4H-carborundum, Fe_{i} center, total spin moment of 0 μB in the +2 charge state and 1 μB in the +1 charge state, with a metastable structure in the +1 charge state | DD-r2SCAN (remark: a lower electronic state was found; from an extrapolated curve; such barriers missed their lab check, and real ones can be far lower) | E_b,n (classical, CC diagram, q = +2 before capture): 2.43 eV